TaN (P6̄m2), WC-type crystal, [1̄21̄0] shear loading on (101̄1), cell otherwise free to relax
functional: r2SCAN
stiffness of the softest long-wavelength acoustic wave (at 17.5% shear strain): 16.2 GPa

a-Si₂N₂O with NH₂, OH and NH surface densities of 1.7, 3.4 and 3.4 nm⁻², reaction Hf(NMe2)4 → HfC8H24N4(H)* (in which the surface's O-H bond parts, with what it took from the surface in brackets; Hf(NMe2)4 = tetrakis(dimethylamido)hafnium), 1.18 nm² supercell
functional: HSE06-D3(BJ)//r2SCAN+rVV10
remark: r2SCAN+rVV10 missed its lab check on barriers; from a constrained structure, not a true saddle; its edge-sharing tetrahedra may be unusually reactive; one patch of a glass that a learned potential made; the slab has a lower form
transition-state energy (relative to the separated reactants): -1.58 eV